{"formula": "a-InGaO (In:Ga = 1:5)", "case": "O atom (bonded to 1 In and 2 Ga; 2.95 Å from the defect) at an O vacancy (charge +2; the missing O was bonded to 3 Ga; nearest metals Ga at 2.0 Å, Ga at 2.2 Å, Ga at 2.3 Å, Ga at 3.2 Å and Ga at 3.9 Å)", "xc": "DFT-r2SCAN", "remark": "not checked against measurements; a learned potential made the glass; without the cell's charged background, about 0.2 eV higher per unit of positive charge; with the core hole its sign may differ", "initial-state O 1s binding energy relative to the average for oxygen in the defect-free film [eV]": 0.42, "defect-induced initial-state shift in the O 1s binding energy of the same atom [eV]": 0.51}
{"formula": "reaction Co(tmeda)Cl2* → Co(CH3N(CH2)CH2CH2N(CH3)CH3)Cl2* + H* on Co/Si-terminated CoSi(100)", "case": "tmeda: tetramethylethylenediamine", "xc": "harmonic transition-state theory on rev-vdW-DF2", "remark": "this method missed its lab check on barriers; the barrier may be far too high, as the path may not begin at the reactant's lowest pose", "200 °C forward rate constant, log10(k/s⁻¹)": 2.5, "300 °C forward rate constant, log10(k/s⁻¹)": 4.5, "400 °C forward rate constant, log10(k/s⁻¹)": 6.0, "log₁₀(k_−1/s⁻¹), reverse step, per site with θ = 1 for each reacting adsorbate, T = 300 °C": 7.2, "common logarithm of the reaction probability per molecule striking the surface from the gas at 300 °C": 0.0}
{"formula": "Cl_1 on Pt(111)", "xc": "r2SCAN+rVV10", "remark": "not checked against measurements; the program warned about an electronic state", "adsorption energy relative to the free atom (negative = bound) [eV]": -2.995}
{"formula": "an adlayer of Cp on Ru/Si-terminated CsCl-type RuSi(110)", "case": "0.97 nm² cell", "xc": "r2SCAN+rVV10//rev-vdW-DF2", "remark": "not checked against measurements", "integral formation energy per adsorbate at 1.0 nm⁻², CH₄(g)/H₂(g) references [eV]": 5.81, "integral formation energy per adsorbate at 2.1 nm⁻², CH₄(g)/H₂(g) references [eV]": 5.74, "integral formation energy per adsorbate at 3.1 nm⁻², CH₄(g)/H₂(g) references [eV]": 6.04, "integral formation energy per adsorbate at 4.1 nm⁻², CH₄(g)/H₂(g) references [eV]": 6.20}
{"formula": "FCO⁺ formation from gas-phase HCOF (e⁻ + HCOF → FCO⁺ + H + 2e⁻)", "xc": "PBE0-D3(BJ)//ωB97X-D3(BJ)", "remark": "not checked against measurements", "thermochemical threshold at 0 K [eV]": 13.62}
{"formula": "amorphous Al₂O₃ film surface with an areal OH density of 7.2/nm²", "case": "reaction O-H* + PH2(tBu) → O-PH2* + isobutane (PH2(tBu) = (tert-butyl)phosphine), surface cell area 1.11 nm²", "xc": "r2SCAN+rVV10", "remark": "one patch of a glass that a learned potential made; other bonds change too; the slab has a lower form", "H–C separation at the saddle point for the bond that forms [Å]": 1.73, "P–O separation at the saddle point for the bond that forms [Å]": 1.81, "d_TS(O–H) of the bond cleaved in the reaction [Å]": 1.04, "d_TS(P–C) of the bond cleaved in the reaction [Å]": 2.47, "TS imaginary frequency (lower bound) [cm^-1]": 527}
{"formula": "Si", "case": "complex formed by tin on a lattice site and platinum on a lattice site, total magnetic moment 0 μB for q = +2 and 1 μB for q = +1", "xc": "DD-r2SCAN", "remark": "such values missed their lab check", "full width at half maximum of the emission band at 0 K for electron capture at charge +2 [eV]": 0.10}
{"formula": "ZnGaInO₄", "sg": "P2/m, no. 10", "case": "complex formed by the oxygen self-interstitial and aluminum replacing gallium, Ga and Zn ordered in rows, charge +2, C1 symmetry, atom: the defect's O, with 2 O and 1 In as neighbours", "xc": "DFT-r2SCAN", "Einstein frequency along the stiffest axis (all other atoms fixed) [cm^-1]": 733, "second-highest vibrational wavenumber from the single-atom partial Hessian (all other atoms frozen) [cm^-1]": 583, "ν̃_E (softest axis, all other atoms fixed) [cm^-1]": 293}
{"formula": "the aqueous oxidation of the Si-H bond of Si(SiH3)(CH3)(OH)-H (a cluster model of silicon with carbon) by HO2⁻", "case": "3 further explicit waters, etchant at 1 mol/L, multistep oxidation", "xc": "ωB97M-V/SMD//B3LYP-D4", "remark": "this method missed its lab check", "relative electronic energy of the pre-reactive complex (separated reactants set to zero) [kJ mol⁻¹]": -60.1, "ΔE_elec of the intermediate (adduct) vs. separated reactants [kJ mol⁻¹]": -47.8, "electronic energy of the second transition state relative to the separated reactants (H-O forms, Si-H breaks, O-O breaks and H transfer) [kJ/mol]": 2.9, "relative electronic energy of the product complex (separated reactants set to zero) [kJ mol⁻¹]": -509.7}
{"formula": "Nb3Si2", "sg": "P4/mbm", "xc": "optB88-vdW//rev-vdW-DF2", "remark": "not checked against measurements", "free energy of formation at 200 °C from harmonic phonons [eV atom⁻¹]": -0.536, "free energy of formation at 300 °C from harmonic phonons [eV atom⁻¹]": -0.531, "free energy of formation at 400 °C from harmonic phonons [eV atom⁻¹]": -0.526}
{"formula": "Mn at the Σ27 (115)[1-10] symmetric tilt grain boundary in fcc Cu", "case": "most stable site, one solute atom per 1.00 nm²", "xc": "DFT-r2SCAN", "nearest Cu neighbour distance from the Mn solute [Å]": 2.55, "Bader charge of solute Mn [e]": 0.75, "μ_Hirshfeld(Mn solute) [Bohr magnetons]": 4.05, "manganese solute atomic volume from Voronoi analysis [Å^3]": 13.1}
{"formula": "clean Ir(111)", "case": "ordered monolayer of the thiol C8H18S (R-SH → RS* + ½ H2, R = octyl), packing density 4.49 molecules/nm², 2 per supercell", "xc": "rev-vdW-DF2", "remark": "not checked against measurements", "work function of the bare surface [eV]": 5.79}
{"formula": "W(CO)₃(a) → W(CO)₂(a) + CO(a) at the Si-terminated WSi₂(112) surface, tetragonal polymorph", "xc": "r2SCAN+rVV10//rev-vdW-DF2", "remark": "this method puts whole depositions too far uphill", "Δ_rE for separately adsorbed species [eV]": 0.54}
{"formula": "ZrHfO₄", "sg": "Pc, no. 7", "case": "complex formed by magnesium replacing hafnium and fluorine replacing oxygen, polar orthorhombic phase, Hf and Zr in alternate (001) planes, charge -1, on the O site with 2 Hf at 2.04 to 2.13 Å and 1 Zr at 2.17 Å, atom: Mg with 1 F at 2.09 Å and 6 O at 2.10 to 2.50 Å, part of the defect", "xc": "PBEsol ΔSCF on r2SCAN geometries", "remark": "such values missed their lab check, which had only other elements; the frozen core may make Mg's shifts 10 to 20% too large", "Mg 2p core-level shift with respect to Mg_Hf in the -2 charge state [eV]": 0.36}
{"formula": "an isolated pair of neutral Be and Ba atoms", "case": "lowest electronic state found, positive if the Ba end is positive", "xc": "scalar-relativistic r2SCAN", "dipole moment at R = 1.5 Å [D]": 5.89, "dipole moment at R = 1.6 Å [D]": 5.61, "dipole moment at R = 1.8 Å [D]": 6.56, "dipole moment at R = 2 Å [D]": 6.94, "dipole moment at R = 2.2 Å [D]": 7.26, "dipole moment at R = 2.4 Å [D]": 7.64}
{"formula": "amorphous oxide with a metal composition of In:Ga:Zn = 1:4:1", "case": "O atom (bonded to 3 Ga; 3.65 Å from the defect) at interstitial H (charge -1; as a hydroxyl; nearest metals Ga at 2.4 Å, Ga at 2.4 Å, Ga at 2.4 Å, Ga at 2.5 Å and Ga at 2.8 Å)", "xc": "HSE06 on r2SCAN geometries", "remark": "such values missed their lab check; a learned potential made the glass; it may ionize in a larger cell; metals trap two of the electrons, and in HSE06 such forms are almost never as stable as charge +1", "C_Q(¹⁷O) [MHz]": 3.84}